Computed values

NiMnF6 [No. 148]
functional: HSE06 (on a learned potential's structures, which DFT didn't relax again where its forces were small, with any size correction from that potential's own relaxations, and in HSE06's lattice)
HSE06 migration energy for vacancy-mediated F diffusion along the most favorable pathway: 1.184 eV

perovskite KMgF3, ion: F, by: vacancy, directions: 1
functional: a search for hops corrected in HSE06 (with a learned potential, which alone relaxed some or all structures)
HSE06 migration energy for vacancy-mediated F diffusion along the most favorable pathway: 0.504 eV